Computed values

When Co3NiAl4 (Im-3m) (on the lattice of Co3PtAl4) is calculated with r2SCAN, the net magnetic moment is 0.25 μB per atom.
We ran HSE03 on La4MnPdN4 (#65) and found that its net magnetic moment is 0.38 μB per atom.
We ran PBEsol+U+SOC on Rb2CrCl2Br2 (#139) (ferromagnetically ordered) and found that its net magnetic moment is 0.57 μB per atom.
When Sc3Hf2TaCo6 (#65) is calculated with AM05+SOC, the net magnetic moment is 0.25 μB per atom.
When Fe4CoIn2 (R-3m) (+1.5% uniaxial strain along [0001]) is calculated with LDA, the net magnetic moment is 1.42 μB per atom.
When Ti2TaV3C4 (#164) is calculated with WC, the net magnetic moment is 0.18 μB per atom.
When CrCo3 (#59) (keeping the CrRu3 lattice) is calculated with r2SCAN (remark: doubtful: the cells may be in different spin or electronic states, so their differences needn't come from the stated change), the net magnetic moment is 2.22 μB per atom.
We ran HSEsol on CoRuCu10 (#6) (remark: doubtful) and found that its net magnetic moment is 0.30 μB per atom.
When Mn3WO6 (#148) (-1.5% strain along [11-20], no Poisson relaxation) is calculated with LDA+U+SOC (remark: not the ground state), the net magnetic moment is 1.50 μB per atom.
We ran PBEsol on CoMn7B4 (#38) (remark: doubtful) and found that its net magnetic moment is 0.22 μB per atom.
When MnCr2SiSe6 (#146) is calculated with MS-PBEl, the net magnetic moment is 1.10 μB per atom.
When Pt7Ni (#225) (-3% uniaxial strain parallel to [111]) is calculated with WC, the net magnetic moment is 0.22 μB per atom.
When BaFe2Si (P63/mmc) is calculated with HSE06 (remark: doubtful: the cell isn't fully relaxed), the net magnetic moment is 1.38 μB per atom.
We ran TASK on Rb2VBr2I4 (#139) and found that its net magnetic moment is 0.11 μB per atom.
We ran r2SCAN on NiPt3 (#129) and found that its net magnetic moment is 0.32 μB per atom.
We ran r2SCAN on Mg2ZrMnN4 (P2/m) (on the lattice of Mg2ZrTiN4) and found that its net magnetic moment is 0.38 μB per atom.